First-principles data

With LDA, we obtain for CaBi2S4 in R-3m a lowest optical phonon at the zone centre (negative if imaginary) of 38.05 cm⁻¹.